First-principles data

When calcium acetylide-I in I4/mmm, #139 (+1.5% uniaxial strain along [110]) is calculated with PET-OMat-S (machine-learned potential), the energy relative to the unstrained cell is 0.968 meV/atom and the uniaxial stress, positive in tension is 1.191 GPa. When cubic lithium iodide (+1% uniaxial strain along [001]) is calculated with GGA-PBE, the energy relative to the unstrained cell is 0.230 meV/atom and the uniaxial stress, positive in tension is 0.264 GPa. When wurtzite ZnO in P63mc (+2% uniaxial strain along [0001], other dimensions held) is calculated with GGA-PBEsol, the energy relative to the unstrained cell is 2.890 meV/atom and the uniaxial stress, positive in tension is 4.251 GPa. When antifluorite Li2Se in Fm-3m (+2% biaxial strain in the (111) plane, other dimensions held) is calculated with PBE+D3(BJ), the energy relative to the unstrained cell is 3.910 meV/atom and the mean in-plane stress, positive in tension is 1.799 GPa. We ran PET-OMAD-S (machine-learned potential) on α-tin (-1.6% uniaxial strain along [110]) and found that its energy relative to the unstrained cell is 1.522 meV/atom and its uniaxial stress, positive in tension is -0.856 GPa. When face-centered cubic aluminum (+1% biaxial strain in the (110) plane) is calculated with PBE+D3(BJ) (remark: doubtful: the k-mesh, or the interpolation on it, may be too coarse), the energy relative to the unstrained cell is 1.424 meV/atom and the mean in-plane stress, positive in tension is 1.730 GPa. We ran GFN1-xTB (tight binding) on InAl2PAs2 in I-4m2 (-0.75% biaxial strain in the (001) plane) and found that its energy relative to the unstrained cell is 0.565 meV/atom and its mean in-plane stress, positive in tension is -0.521 GPa. We ran GGA-PBEsol on PTO in P4mm, #99 (+3% biaxial strain in the (001) plane) and found that its energy relative to the unstrained cell is 13.14 meV/atom and its mean in-plane stress, positive in tension is 6.166 GPa. When face-centered cubic platinum (-3% biaxial strain in the (001) plane) is calculated with GFN1-xTB (tight binding), the energy relative to the unstrained cell is 3.020 meV/atom and the mean in-plane stress, positive in tension is -2.132 GPa. We ran PET-MAD-S 1.6 (machine-learned potential) on K4ZnAs2 in R-3m (+2% biaxial strain in the (0001) plane) and found that its energy relative to the unstrained cell is 3.359 meV/atom and its mean in-plane stress, positive in tension is 0.663 GPa. When PtS in P42/mmc (-2.25% uniaxial strain along [001]) is calculated with GGA-PBE, the energy relative to the unstrained cell is 5.525 meV/atom and the uniaxial stress, positive in tension is -4.106 GPa. We ran r2SCAN meta-GGA on ordered Sc0.5In0.5N in R-3m, #166 (+5.4% shear strain between [0001] and [1-100]) and found that its energy relative to the unstrained cell is 10.03 meV/atom and its shear stress is 4.929 GPa.